Computed values

r2SCAN meta-GGA predicts that sodium tungsten silicide (NaWSi2) [Cmcm, #63] has a formation enthalpy of 0.08 eV/atom.

r2SCAN+rVV10 predicts that SiO(NO3)2 [Fmmm] has a ρ of 1.90 g/cm³, an energy above the lowest-energy combination of other phases of 205 meV per atom and a cohesive energy per atom of 4.29 eV/atom.